Computed values

Q: What does MS2 give for Cd$_{4}$ZnSe$_{3}$S$_{2}$ (space group #8) (remark: doubtful: it includes the strain energy of another functional's geometry)?
A: The ΔE$_{mix}$ vs. Cm Cd$_{4}$ZnS$_{5}$ and Cm Cd$_{4}$ZnSe$_{5}$ is 7.948 meV atom⁻¹.